We ran r2SCAN+rVV10 on Ce-substituted Pca2₁ Hf$_{0.5}$Zr$_{0.5}$O$_{2}$, 12.5% of cation sites (clamped to the polar phase's (111) plane at -2% biaxial strain, in its own lowest orientation, one quasi-random Hf14Zr14Ce4O64 cell) and found that its mean Bader net atomic charge on cerium is 2.41 e, its mean Bader net atomic charge on hafnium is 2.73 e, its mean Bader net atomic charge on zirconium is 2.69 e and its mean Bader net atomic charge on oxygen is -1.33 e.
We ran transition-state theory on r2SCAN+rVV10 on the etch step (*Ge)(*Si)GeCl2 → the surface without it + GeCl2(g) (GeCl2 leaving; once the site has reacted with 1 HCl) on (100) surface of Si$_{0.5}$Ge$_{0.5}$ in the 2×1 reconstruction with one Cl at each end of every dimer (at the Ge that starts bonded to Cl at 2.17, Cl at 2.18, Si at 2.41 and Ge at 2.45 Å, whose 2.41 Å bond breaks, whose 2.45 Å bond breaks, 1.22 nm² cell) (remark: this method missed its lab check on barriers; includes the strain of a crowded layer; one random arrangement of the alloy; the products lie above the transition state) and found that its log10 of the barrier-crossing rate constant in s⁻¹ at 25 °C is -12.1, its log10 of the barrier-crossing rate constant in s⁻¹ at 250 °C is -1.1 and its log10 of the barrier-crossing rate constant in s⁻¹ at 600 °C is 4.7.